Calculated properties

Q: What does DFT (r2SCAN) give for tetragonal AuCu8 (space group I4/mmm)?
A: The shear modulus of elasticity is 54 GPa and the Young's modulus (Y) is 145 GPa.